Computed values

DFT-PBEsol gives monoclinic TaNbP₂ (Pc) (Pc configuration, 75% heteroatomic pairs) a mean atomic volume of 15.5 Å³/atom.